Simulation summary

thallium copper hafnium sulfide TlCuHfS3 (#63) / r2SCAN meta-GGA / volume per atom 21.5 A^3/atom